DFT results

## amorphous In-Ga-Zn-O (In:Ga:Zn = 1:1:2), O atom (bonded to 2 In and 1 Zn; 3.82 Å from the defect) at interstitial H (charge +1; as a hydroxyl; nearest metals Zn at 2.3 Å, In at 2.5 Å, Zn at 2.6 Å, In at 2.7 Å and Zn at 3.2 Å)
r2SCAN meta-GGA results
remark: such values missed their lab check; a learned potential made the glass
¹⁷O C_Q: 5.89 MHz
quadrupole asymmetry parameter η: 0.08

## amorphous In-Ga-Zn-O (In:Ga:Zn = 10:1:1), O atom (bonded to 4 In; 2.87 Å from the defect) at an O vacancy holding one H (charge -1; as H on metal; the missing O was bonded to 3 In; nearest metals In at 2.1 Å, In at 2.2 Å, In at 2.3 Å, In at 2.6 Å and In at 3.6 Å)
LAK on r²SCAN geometries results
remark: such values missed their lab check; a learned potential made the glass; it may ionize in a larger cell; metals trap two of the electrons, and in HSE06 such forms are almost never as stable as charge +1
¹⁷O C_Q: 1.44 MHz

## low-density amorphous structure of InGaZnO4 at 4.75 grams per cubic centimetre, O atom (neighbours Zn at 1.90 Å (which has 4 O), Zn at 1.91 Å (3 O), In at 2.03 Å (6 O); 2.78 Å from the defect) at interstitial H (charge -1; as H on metal; nearest metals Zn at 1.7 Å, In at 1.9 Å, In at 3.4 Å, Zn at 3.5 Å and Ga at 3.5 Å)
LAK on r²SCAN geometries results
remark: such values missed their lab check; a learned potential made the glass; usually not the lowest form at this charge; includes a lasting rearrangement of the glass
¹⁷O C_Q: 4.37 MHz
quadrupole asymmetry parameter η: 0.07

## amorphous In-Ga-Zn oxide (In:Ga:Zn = 2:3:1), O atom (bonded to 3 In and 1 Zn; 2.51 Å from the defect) at an O vacancy holding two H (charge +2; as one H on metal and a hydroxyl; the missing O was bonded to 2 In, 1 Ga and 1 Zn; nearest metals Ga at 1.8 Å, In at 2.2 Å, Zn at 2.5 Å, In at 2.5 Å and In at 3.6 Å)
r2SCAN meta-GGA results
remark: such values missed their lab check; a learned potential made the glass
¹⁷O C_Q: 2.97 MHz
quadrupole asymmetry parameter η: 0.69

## amorphous In-Ga-Zn oxide (In:Ga:Zn = 3:1:1), O atom (bonded to 4 In; 3.03 Å from the defect) at an O vacancy holding two H (charge 0; as two H on metals; the missing O was bonded to 3 In; nearest metals In at 2.0 Å, In at 2.2 Å, In at 2.5 Å, Zn at 2.6 Å and In at 3.6 Å)
LAK on r²SCAN geometries results
remark: such values missed their lab check; a learned potential made the glass
¹⁷O C_Q: -0.90 MHz

## In2O3 in the amorphous state, O atom (bonded to 4 In at 2.13 to 2.49 Å), quenched structure 1, no defects
LAK on r²SCAN geometries results
remark: such values missed their lab check; a learned potential made the glass
¹⁷O C_Q: 3.14 MHz

## amorphous ternary oxide containing indium and gallium in a mole ratio of 1 to 2, O atom (bonded to 3 In and 1 Ga; to 2 In and 1 Ga without the defect; 3.57 Å from the defect) at an O vacancy (charge +2; the missing O was bonded to 1 In and 2 Ga; nearest metals Ga at 1.8 Å, Ga at 2.2 Å, In at 2.7 Å, Ga at 3.5 Å and Ga at 3.5 Å)
HSE06 on r²SCAN geometries results
remark: such values missed their lab check; a learned potential made the glass; includes a lasting rearrangement of the glass; the sign means little, as η is near 1
¹⁷O C_Q: -2.79 MHz

## amorphous In-Ga-Zn oxide (In:Ga:Zn = 4:2:3), O atom (bonded to 2 In and 2 Zn at 1.91 to 2.16 Å), defect-free, quenched sample 4
r²SCAN with semicore states results
remark: such values missed their lab check; a learned potential made the glass
¹⁷O C_Q: -1.65 MHz